First-principles data

Ba3InB9O18 (P63/m, no. 176) | r2SCAN shifted to the HSE06 gap | absorption threshold for vertical transitions at α = 1 μm⁻¹ 7.32 eV | theoretical absorption onset relative to the band gap 0.53 eV | absorption threshold for vertical transitions at α = 10 μm⁻¹ 7.99 eV | optical absorption coefficient for vertical transitions at a wavelength of 589 nm 0.00 per μm | ideal solar cell efficiency η (thickness L = 0.5 μm, direct absorption) 0.0 %
Cs4AtBr3 (Cmmm) | r2SCAN shifted to the HSE06 gap + spin-orbit coupling | absorption threshold for vertical transitions at α = 1 μm⁻¹ 4.09 eV | theoretical absorption onset relative to the band gap 0.18 eV | absorption threshold for vertical transitions at α = 10 μm⁻¹ 4.98 eV | optical absorption coefficient for vertical transitions at a wavelength of 589 nm 0.00 per μm | ideal solar cell efficiency η (thickness L = 0.5 μm, direct absorption) 0.0 %
V3AsO9 (Cc) | r2SCAN shifted to the HSE06 gap | absorption threshold for vertical transitions at α = 1 μm⁻¹ 3.44 eV | theoretical absorption onset relative to the band gap 0.04 eV | absorption threshold for vertical transitions at α = 10 μm⁻¹ 4.37 eV | optical absorption coefficient for vertical transitions at a wavelength of 589 nm 0.00 per μm | ideal solar cell efficiency η (thickness L = 0.5 μm, direct absorption) 1.4 %
C7H5CuN5O3 (P-1, no. 2) | r2SCAN+rVV10 shifted to the HSE06 gap | absorption threshold for vertical transitions at α = 1 μm⁻¹ 4.24 eV | theoretical absorption onset relative to the band gap 0.22 eV | absorption threshold for vertical transitions at α = 10 μm⁻¹ 4.99 eV | optical absorption coefficient for vertical transitions at a wavelength of 589 nm 0.00 per μm | ideal solar cell efficiency η (thickness L = 0.5 μm, direct absorption) 0.0 %
Na2LiBO3 (C2) | r2SCAN shifted to the HSE06 gap | absorption threshold for vertical transitions at α = 1 μm⁻¹ 6.24 eV | theoretical absorption onset relative to the band gap 0.80 eV | absorption threshold for vertical transitions at α = 10 μm⁻¹ 7.27 eV | optical absorption coefficient for vertical transitions at a wavelength of 589 nm 0.00 per μm | ideal solar cell efficiency η (thickness L = 0.5 μm, direct absorption) 0.0 %
barium bismuth aluminum oxide (Ba6Bi2Al12O27) (R3, no. 146) | r2SCAN shifted to the HSE06 gap | absorption threshold for vertical transitions at α = 1 μm⁻¹ 5.15 eV | theoretical absorption onset relative to the band gap 0.43 eV | absorption threshold for vertical transitions at α = 10 μm⁻¹ 5.31 eV | optical absorption coefficient for vertical transitions at a wavelength of 589 nm 0.00 per μm | ideal solar cell efficiency η (thickness L = 0.5 μm, direct absorption) 0.0 %
Y2(CN2)NBr (Cmmm) | r2SCAN shifted to the HSE06 gap | absorption threshold for vertical transitions at α = 1 μm⁻¹ 3.65 eV | theoretical absorption onset relative to the band gap 0.76 eV | absorption threshold for vertical transitions at α = 10 μm⁻¹ 4.89 eV | optical absorption coefficient for vertical transitions at a wavelength of 589 nm 0.00 per μm | ideal solar cell efficiency η (thickness L = 0.5 μm, direct absorption) 0.5 %
LaCuTa2O7Cl (P4/mmm, no. 123) | r2SCAN shifted to the HSE06 gap | absorption threshold for vertical transitions at α = 1 μm⁻¹ 2.87 eV | theoretical absorption onset relative to the band gap 0.06 eV | absorption threshold for vertical transitions at α = 10 μm⁻¹ 3.14 eV | optical absorption coefficient for vertical transitions at a wavelength of 589 nm 0.00 per μm | ideal solar cell efficiency η (thickness L = 0.5 μm, direct absorption) 5.8 %
CsPbPuCl6 (P1) | r2SCAN+rVV10 shifted to the HSE06 gap | absorption threshold for vertical transitions at α = 1 μm⁻¹ 5.23 eV | theoretical absorption onset relative to the band gap 1.62 eV | absorption threshold for vertical transitions at α = 10 μm⁻¹ 6.02 eV | optical absorption coefficient for vertical transitions at a wavelength of 589 nm 0.00 per μm | ideal solar cell efficiency η (thickness L = 0.5 μm, direct absorption) 0.1 %
RbBi3O4Br2 (Amm2, no. 38) | r2SCAN shifted to the HSE06 gap + spin-orbit coupling | absorption threshold for vertical transitions at α = 1 μm⁻¹ 3.20 eV | theoretical absorption onset relative to the band gap 0.33 eV | absorption threshold for vertical transitions at α = 10 μm⁻¹ 3.49 eV | optical absorption coefficient for vertical transitions at a wavelength of 589 nm 0.00 per μm | ideal solar cell efficiency η (thickness L = 0.5 μm, direct absorption) 2.4 %
strontium holmium copper oxide (SrHo2CuO5) (Pnma, no. 62) | r2SCAN shifted to the HSE06 gap (remark: 4f levels left out) | absorption threshold for vertical transitions at α = 1 μm⁻¹ 3.86 eV | theoretical absorption onset relative to the band gap 0.01 eV | absorption threshold for vertical transitions at α = 10 μm⁻¹ 3.90 eV | optical absorption coefficient for vertical transitions at a wavelength of 589 nm 0.00 per μm | ideal solar cell efficiency η (thickness L = 0.5 μm, direct absorption) 0.1 %
lithium strontium uranium fluoride (Li2SrUF8) (I-4, no. 82) | r2SCAN+U shifted to the HSE06 gap | absorption threshold for vertical transitions at α = 1 μm⁻¹ 4.79 eV | theoretical absorption onset relative to the band gap 1.34 eV | absorption threshold for vertical transitions at α = 10 μm⁻¹ 7.09 eV | optical absorption coefficient for vertical transitions at a wavelength of 589 nm 0.00 per μm | ideal solar cell efficiency η (thickness L = 0.5 μm, direct absorption) 0.1 %